Simulation summary

When NbS2 (space group P63/mmc) is calculated with r2SCAN+D3(BJ), the lowest ω_opt(Γ) (< 0 if imaginary) is 25.32 cm-1.
When intermetallic NbAu2 (space group No. 71) is calculated with DFT (PBEsol), the DOS within ~0.2 eV of EF is 0.569 states/eV per atom, the ⟨vF⟩ is 3.843 10⁵ m/s, the Voigt–Reuss–Hill shear modulus is 64.66 GPa, the polycrystalline Young's modulus (Hill) is 175.3 GPa, the direction-averaged Drude plasma frequency is 4.441 eV and the direction-averaged ρλ is 15.15 10⁻¹⁶ Ω m².
We ran WC on VFe4Pd (space group F-43m) (on the lattice of NbFe4Pd) (remark: doubtful) and found that its net magnetization is 1.12 μB per atom.
We ran PET-OMAD-S (machine-learned potential) on the scandium aluminum nitride ScAlN2 (space group No. 160) (remark: without LO-TO splitting) and found that its highest-frequency Γ mode without LO–TO splitting is 762 cm-1.